When Mo6GaAs in Pm-3 (+2% biaxial strain in (001), no Poisson relaxation) is calculated with GGA-PBE, the mean distance to the nearest neighbour is 2.579 Å, the shortest distance from Mo to its first shell of neighbours is 2.479 Å and the longest distance from Mo to its first shell of neighbours is 3.089 Å.
We ran GGA-PBEsol on Mg3ZnO4 in Cmmm (+2.4% biaxial strain in the (001) plane, other dimensions held) and found that its mean distance to the nearest neighbour is 2.133 Å, its shortest distance from Mg to its first shell of neighbours is 2.120 Å and its longest distance from Mg to its first shell of neighbours is 2.163 Å.
When Fe3Ni5Zn2 in P4/mmm (strained +2.25% in shear between [100] and [001]) is calculated with GGA-PBE, the mean distance to the nearest neighbour is 2.497 Å, the shortest distance from Zn to its first shell of neighbours is 2.529 Å and the longest distance from Zn to its first shell of neighbours is 2.582 Å.
When IrMoO5 in Pmma (+1.2% shear strain between [001] and [010]) is calculated with r²SCAN (remark: doubtful: the cell may not be fully relaxed), the mean distance to the nearest neighbour is 1.900 Å and the shortest distance from O to its first shell of neighbours is 1.869 Å.